Task: estimate the ωB97M-V//ωB97X-D3(BJ) result for the gas-phase dissociative electron attachment e⁻ + Te(SMe)2 → Te(SMe)⁻ + SMe (remark: not checked against measurements).
Answer: thermochemical threshold energy at 0 K 0.17 eV

Q: What does PBE0-D3(BJ)//ωB97X-D3(BJ) give for SiFCl2⁻ formation by electron attachment to gas-phase SiF2Cl2 with loss of a neutral fluorine atom (remark: not checked against measurements)?
A: The thermochemical threshold energy at 0 K is 3.80 eV.

Task: estimate the CCSD(T)//ωB97X-D3(BJ) result for the gas-phase ion-pair formation e⁻ + SiH2(thf) → SiH(thf)⁺ + H⁻ + e⁻ (thf: tetrahydrofuran) (remark: not checked against measurements).
Answer: thermochemical threshold energy at 0 K 8.20 eV

Task: estimate the B2GP-PLYP-D3(BJ)//ωB97X-D3(BJ) result for the gas-phase dissociative electron attachment e⁻ + SnMeI → SnMe⁻ + I (remark: not checked against measurements).
Answer: thermochemical threshold energy at 0 K 2.03 eV

Q: What does B2GP-PLYP-D3(BJ)//ωB97X-D3(BJ) give for the gas-phase ion-pair dissociation e⁻ + YOF → YO⁺ + F⁻ + e⁻ (remark: not checked against measurements)?
A: The thermochemical threshold energy at 0 K is 8.62 eV.

Q: What does PBE0-D3(BJ)//ωB97X-D3(BJ) give for the gas-phase dissociative ionization e⁻ + Se(OH)(OMe) → Se(OMe)⁺ + OH + 2 e⁻ (remark: not checked against measurements)?
A: The thermochemical threshold energy at 0 K is 11.49 eV.

Q: What does r2SCAN-D4//ωB97X-D3(BJ) give for dissociative electron attachment to gas-phase SiF3I yielding I⁻ and SiF3 (remark: not checked against measurements)?
A: The thermochemical threshold energy at 0 K is 0.30 eV.

Q: What does r2SCAN-D4//ωB97X-D3(BJ) give for Br-atom loss on electron ionization of gaseous WBr2 (products: WBr⁺ + Br + 2 e⁻) (remark: not checked against measurements)?
A: The thermochemical threshold energy at 0 K is 11.80 eV.

Task: estimate the r2SCAN-D4//ωB97X-D3(BJ) result for the gas-phase dipolar dissociation e⁻ + Mo(CO)5(PF3) → Mo(CO)4(PF3)⁻ + CO⁺ + e⁻ (remark: not checked against measurements).
Answer: thermochemical threshold energy at 0 K 13.35 eV

Task: estimate the CCSD(T)//ωB97X-D3(BJ) result for the gas-phase ion-pair formation e⁻ + SbHMe2 → SbHMe⁺ + CH3⁻ + e⁻ (remark: not checked against measurements).
Answer: thermochemical threshold energy at 0 K 10.36 eV

Q: What does B2GP-PLYP-D3(BJ)//ωB97X-D3(BJ) give for the gas-phase dissociative ionization e⁻ + TeH(tBu) → TeH⁺ + tBu + 2 e⁻ (remark: not checked against measurements)?
A: The thermochemical threshold energy at 0 K is 10.97 eV.

Q: What does r2SCAN-D4//ωB97X-D3(BJ) give for the gas-phase dissociative ionization e⁻ + InH2Me → InH2 + CH3⁺ + 2 e⁻ (remark: not checked against measurements)?
A: The thermochemical threshold energy at 0 K is 12.61 eV.

Task: estimate the CCSD(T)//ωB97X-D3(BJ) result for the gas-phase ion-pair dissociation e⁻ + WHF2 → WHF⁺ + F⁻ + e⁻ (remark: not checked against measurements; a ground state's spin is unsure).
Answer: thermochemical threshold energy at 0 K 10.80 eV

Q: What does CCSD(T)//ωB97X-D3(BJ) give for the EI fragmentation Sn(SH)4 + e⁻ → [SH]⁺ + Sn(SH)3 + 2e⁻ (gas phase) (remark: not checked against measurements)?
A: The thermochemical threshold energy at 0 K is 13.25 eV.

Q: What does B2GP-PLYP-D3(BJ)//ωB97X-D3(BJ) give for CBrI⁻ formation by electron attachment to gas-phase CFBrI with loss of a neutral fluorine atom (remark: not checked against measurements)?
A: The thermochemical threshold energy at 0 K is 2.17 eV.

Task: estimate the r2SCAN-D4//ωB97X-D3(BJ) result for the gas-phase dissociative electron attachment e⁻ + SiF2(OiPr) → SiF(OiPr)⁻ + F (remark: not checked against measurements).
Answer: thermochemical threshold energy at 0 K 4.57 eV

Task: estimate the PBE0-D3(BJ)//ωB97X-D3(BJ) result for the gas-phase dissociative ionization e⁻ + InBr3(SMe2) → InBr3⁺ + Me2S + 2 e⁻ (remark: not checked against measurements).
Answer: thermochemical threshold energy at 0 K 11.15 eV

Q: What does CCSD(T)//ωB97X-D3(BJ) give for the gas-phase dissociative ionization e⁻ + MoO2Cl(OEt) → MoOCl(OEt) + O⁺ + 2 e⁻ (remark: not checked against measurements; a large triples correction)?
A: The thermochemical threshold energy at 0 K is 19.93 eV.

Q: What does B2GP-PLYP-D3(BJ)//ωB97X-D3(BJ) give for the gas-phase dissociative electron attachment e⁻ + SiH3(OMe) → SiH3 + OCH3⁻ (remark: not checked against measurements)?
A: The thermochemical threshold energy at 0 K is 3.19 eV.

Task: estimate the r2SCAN-D4//ωB97X-D3(BJ) result for the gas-phase ion-pair dissociation e⁻ + ZrCl2Br2 → ZrCl2Br⁺ + Br⁻ + e⁻ (remark: not checked against measurements).
Answer: thermochemical threshold energy at 0 K 8.67 eV

Q: What does r2SCAN-D4//ωB97X-D3(BJ) give for I⁺ fragment ion production via e⁻ + SiClI → SiCl + I⁺ + 2e⁻ in the gas phase (remark: not checked against measurements)?
A: The thermochemical threshold energy at 0 K is 13.35 eV.

Task: estimate the ωB97M-V//ωB97X-D3(BJ) result for dissociative electron attachment to gas-phase AlH2I yielding I⁻ and AlH2 (remark: not checked against measurements).
Answer: thermochemical threshold energy at 0 K 0.69 eV

Task: estimate the PBE0-D3(BJ)//ωB97X-D3(BJ) result for the gas-phase dissociative electron attachment e⁻ + WF4Cl2 → WF3Cl2 + F⁻ (remark: not checked against measurements).
Answer: thermochemical threshold energy at 0 K 1.09 eV

Task: estimate the CCSD(T)//ωB97X-D3(BJ) result for the gas-phase ion-pair formation e⁻ + GaMe2(vinyl) → GaMe2⁺ + C2H3⁻ + e⁻ (remark: not checked against measurements).
Answer: thermochemical threshold energy at 0 K 8.97 eV